Calculated properties

Q: What does LDA give for Ni4Sn3Sb (nickel tin antimonide) (C2/m, monoclinic) (remark: doubtful: it includes the strain energy of another functional's geometry)?
A: The formation energy is -0.22 eV per atom.

Task: estimate the GGA-PBEsol result for Ni2FeGaN (nickel iron gallium nitride) (P4/mmm, tetragonal).
Answer: formation energy -0.25 eV per atom

Q: What does PET-MAD-S 1.6 (machine-learned potential) give for Hg4Zn2SeTe5 (Cm, monoclinic)?
A: The formation energy is -0.34 eV per atom.

Q: What does r²SCAN give for HgMg4SSe4 (R3m)?
A: The formation energy is -1.24 eV per atom.